PBE+D3(BJ) run on Re1 S3 Te1 Ti1 (P3m1, No. 156) finished: DOS within ~0.2 eV of EF = 0.812 states/eV per atom